Computed values

At the r²SCAN level, an O atom (neighbours Ga at 1.87 Å (which has 3 O), In at 2.14 Å (5 O), In at 2.25 Å (5 O), In at 2.33 Å (6 O); 2.59 Å from the defect) at an O vacancy (charge +1; the missing O was bonded to 2 In and 1 Ga; nearest metals Ga at 1.8 Å, In at 2.1 Å, In at 2.3 Å, In at 3.2 Å and Ga at 3.3 Å) in a-InGaO (In:Ga = 2:1) (remark: not checked against measurements; a learned potential made the glass; the structure isn't a minimum in HSE06; it may ionize in a larger cell; this form is never the stable one in HSE06) shows a ¹⁷O isotropic hyperfine coupling constant of -65.8 MHz, a principal ¹⁷O HFCC (smallest in magnitude) of -56.4 MHz, a principal value of A(¹⁷O) with the second-largest magnitude of -56.5 MHz and a largest-magnitude principal component of the oxygen-17 hyperfine interaction of -84.5 MHz.
According to r²SCAN, an O atom (neighbours Ga at 1.85 Å (which has 4 O), In at 2.07 Å (4 O), In at 2.22 Å (5 O); 2.97 Å from the defect) at an O vacancy holding one H (charge 0; as H on metal; the missing O was bonded to 4 In; nearest metals In at 2.1 Å, In at 2.1 Å, In at 2.1 Å, In at 2.6 Å and In at 2.9 Å) in amorphous In-Ga-Zn oxide (In:Ga:Zn = 3:2:1) (remark: not checked against measurements; a learned potential made the glass; it may ionize in a larger cell; this form is never the stable one in HSE06) has a ¹⁷O isotropic hyperfine coupling constant of -18.3 MHz, a principal ¹⁷O HFCC (smallest in magnitude) of -8.5 MHz, a principal value of A(¹⁷O) with the second-largest magnitude of -8.6 MHz and a largest-magnitude principal component of the oxygen-17 hyperfine interaction of -37.9 MHz.
At the HSE06 on r2SCAN geometries level, an O atom (neighbours Ga at 1.83 Å (which has 3 O), Ga at 1.88 Å (4 O), Zn at 2.17 Å (4 O); 3.16 Å from the defect) at an O vacancy holding one H (charge 0; as H on metal; the missing O was bonded to 2 Ga and 2 Zn; nearest metals Ga at 1.8 Å, Ga at 2.0 Å, Zn at 2.1 Å, Zn at 2.7 Å and Zn at 2.8 Å) in a-GaZnO (Ga:Zn = 2:1) (remark: not checked against measurements; a learned potential made the glass; this form is never the stable one in HSE06) shows a ¹⁷O isotropic hyperfine coupling constant of -53.1 MHz, a principal ¹⁷O HFCC (smallest in magnitude) of -46.1 MHz, a principal value of A(¹⁷O) with the second-largest magnitude of -46.3 MHz and a largest-magnitude principal component of the oxygen-17 hyperfine interaction of -66.9 MHz.
At the LAK on r2SCAN geometries level, an O atom (neighbours Ga at 1.89 Å (which has 4 O), Ga at 2.00 Å (5 O), Ga at 2.01 Å (4 O), In at 2.43 Å (6 O); 2.69 Å from the defect) at an O vacancy holding one H (charge 0; as H on metal; the missing O was bonded to 2 Ga; nearest metals Ga at 1.7 Å, Ga at 2.1 Å, Ga at 2.7 Å, Zn at 2.8 Å and Zn at 3.1 Å) in amorphous phase of In-Ga-Zn-O with 1:4:1 cation stoichiometry (remark: not checked against measurements; a learned potential made the glass; it may ionize in a larger cell; this form is never the stable one in HSE06) shows a ¹⁷O isotropic hyperfine coupling constant of -81.8 MHz, a principal ¹⁷O HFCC (smallest in magnitude) of -74.1 MHz, a principal value of A(¹⁷O) with the second-largest magnitude of -74.3 MHz and a largest-magnitude principal component of the oxygen-17 hyperfine interaction of -97.1 MHz.
At the r²SCAN level, an O atom (neighbours Ga at 1.84 Å (which has 4 O), Ga at 1.84 Å (3 O), Ga at 2.06 Å (6 O); 3.72 Å from the defect) at an O vacancy holding one H (charge 0; as H on metal; the missing O was bonded to 1 In and 2 Ga; nearest metals Ga at 2.0 Å, Ga at 2.3 Å, In at 2.4 Å, In at 2.7 Å and In at 3.5 Å) in a-InGaO (In:Ga = 1:1) (remark: not checked against measurements; a learned potential made the glass; this form is never the stable one in HSE06) shows a ¹⁷O isotropic hyperfine coupling constant of -43.3 MHz, a principal ¹⁷O HFCC (smallest in magnitude) of -27.6 MHz, a principal value of A(¹⁷O) with the second-largest magnitude of -27.9 MHz and a largest-magnitude principal component of the oxygen-17 hyperfine interaction of -74.4 MHz.
At the r²SCAN level, an O atom (neighbours Ga at 1.84 Å (which has 4 O), In at 2.23 Å (4 O), Zn at 2.35 Å (5 O), In at 2.40 Å (6 O); 5.22 Å from the defect) at an O vacancy holding one H (charge 0; as H on metal; the missing O was bonded to 3 In; nearest metals In at 2.0 Å, In at 2.2 Å, In at 2.3 Å, Zn at 3.1 Å and In at 3.1 Å) in InGaZnO4 in the amorphous phase (remark: not checked against measurements; a learned potential made the glass; the structure isn't a minimum in HSE06; it may ionize in a larger cell; this form is never the stable one in HSE06) shows a ¹⁷O isotropic hyperfine coupling constant of -40.5 MHz, a principal ¹⁷O HFCC (smallest in magnitude) of -33.0 MHz, a principal value of A(¹⁷O) with the second-largest magnitude of -33.1 MHz and a largest-magnitude principal component of the oxygen-17 hyperfine interaction of -55.5 MHz.